Calculated properties

[ωB97M-V//ωB97X-D3(BJ)] gaseous IrCl(CO), name: carbonylchloroiridium: spin multiplicity of the ground state = 3
[ωB97M-V//ωB97X-D3(BJ)] gaseous Ir(CO)⁻, anion of: carbonyliridium: spin multiplicity of the ground state = 1
[ωB97M-V//ωB97X-D3(BJ)] gaseous MoCp(NO)⁻, anion of: (cyclopentadienyl)(nitrosyl)molybdenum: spin multiplicity of the ground state = 4
[ωB97M-V//ωB97X-D3(BJ)] gaseous Mo(OH)3, name: trihydroxomolybdenum: spin multiplicity of the ground state = 4
[ωB97M-V//PBE0-D3(BJ)] gaseous GeH2: ground-state spin multiplicity = 1
[ωB97M-V//ωB97X-D3(BJ)] gaseous RuH2F2⁺, rearranged, cation of: difluorodihydridoruthenium: spin multiplicity of the ground state = 4
[ωB97M-V//ωB97X-D3(BJ)] gaseous S2, name: disulfur: spin multiplicity of the ground state = 3
[ωB97M-V//PBE0-D3(BJ)] gaseous Ir(acac)(CO)2, acac: acetylacetonato: ground-state spin multiplicity = 1
[ωB97M-V//ωB97X-D3(BJ)] gaseous RhO(OH)⁺, cation of: hydroxooxorhodium: spin multiplicity of the ground state = 2
[ωB97M-V//ωB97X-D3(BJ)] gaseous In(NH3)⁻, in loosely held pieces, anion of: ammineindium: spin multiplicity of the ground state = 3
[ωB97M-V//ωB97X-D3(BJ)] gaseous Rh(hfac)(cod)⁻, anion of: (1,5-cyclooctadiene)(hexafluoroacetylacetonato)rhodium: spin multiplicity of the ground state = 2
[ωB97M-V//ωB97X-D3(BJ)] gaseous InMe(NH3), name: ammine(methyl)indium: spin multiplicity of the ground state = 1
[ωB97M-V//ωB97X-D3(BJ)] gaseous Al(SiH3)2⁻, anion of: bis(silyl)aluminium: spin multiplicity of the ground state = 1
[ωB97M-V//ωB97X-D3(BJ)] gaseous WCl5⁺, cation of: tungsten pentachloride: spin multiplicity of the ground state = 1
[ωB97M-V//PBE0-D3(BJ)] gaseous [RuCp(CO)2]2: ground-state spin multiplicity = 1
[ωB97M-V//ωB97X-D3(BJ)] gaseous SiCl(NMe2)2⁺, cation of: chlorobis(dimethylamido)silicon: spin multiplicity of the ground state = 1
[ωB97M-V//ωB97X-D3(BJ)] gaseous IrH⁻, anion of: iridium monohydride: spin multiplicity of the ground state = 2
[ωB97M-V//ωB97X-D3(BJ)] gaseous GaMe(OH2), name: aqua(methyl)gallium: spin multiplicity of the ground state = 1
[ωB97M-V//ωB97X-D3(BJ)] gaseous PdMe2⁺, cation of: dimethylpalladium: spin multiplicity of the ground state = 2
[ωB97M-V//ωB97X-D3(BJ)] gaseous RuBr(CO)3, name: bromotricarbonylruthenium: spin multiplicity of the ground state = 2
[ωB97M-V//ωB97X-D3(BJ)] gaseous Zr(NH2)2⁻, anion of: diamidozirconium: spin multiplicity of the ground state = 2
[ωB97M-V//ωB97X-D3(BJ)] gaseous Ir(PMe3)⁻, anion of: (trimethylphosphine)iridium (remark: a ground state's spin is unsure; more diffuse functions might bind the anion more; the ion is at best metastable): spin multiplicity of the ground state = 1
[ωB97M-V//ωB97X-D3(BJ)] gaseous Mn(CO)5⁻, anion of: pentacarbonylmanganese: spin multiplicity of the ground state = 1
[ωB97M-V//ωB97X-D3(BJ)] gaseous IrMe⁻, anion of: methyliridium: spin multiplicity of the ground state = 2
[ωB97M-V//ωB97X-D3(BJ)] gaseous Hf(MeCp)Me, name: methyl(methylcyclopentadienyl)hafnium (remark: spin-contaminated): spin multiplicity of the ground state = 1
[ωB97M-V//ωB97X-D3(BJ)] gaseous NiF(OH)⁺, cation of: fluoro(hydroxo)nickel: spin multiplicity of the ground state = 4
[ωB97M-V//PBE0-D3(BJ)] gaseous AuMe3(SMe2): ground-state spin multiplicity = 1
[ωB97M-V//ωB97X-D3(BJ)] gaseous LaCp⁻, anion of: (cyclopentadienyl)lanthanum: spin multiplicity of the ground state = 2
[ωB97M-V//ωB97X-D3(BJ)] gaseous Ir(SiH3)Cl2: ground-state spin multiplicity = 3
[ωB97M-V//PBE0-D3(BJ)] gaseous Co(nacnac)2, nacnac: N,N'-dimethyl-2,4-pentanediiminato: ground-state spin multiplicity = 4
[ωB97M-V//ωB97X-D3(BJ)] gaseous WBr3⁻, anion of: tungsten tribromide: spin multiplicity of the ground state = 5
[ωB97M-V//ωB97X-D3(BJ)] gaseous IrCl4⁺, cation of: iridium tetrachloride: spin multiplicity of the ground state = 1